First-principles data

In2Ga2Se3S, sheet by PBEsol+D3 (remark: doubtful) -> electron affinity (EA) 4.37 eV
Ga2 Se1 Te1, neutral Se-on-Te antisite (SeTe) in a sheet, 36-atom cell, μi = μi(pure element) by DFT-PBEsol (remark: doubtful: it includes the strain energy of another functional's geometry) -> formation energy -0.52 eV
Mg4 O5 Zn1 (R-3m, No. 166), Ag-for-Mg substitution (AgMg) (site 2 of 2), 1/16 substitution by SevenNet-0 (machine-learned potential) -> substitution energy 5.83 eV
B1 HfN, neutral Hf vacancy (VHf), 32-atom supercell, Hf-rich conditions by PET-MAD-S 1.6 (machine-learned potential) -> formation energy 1.64 eV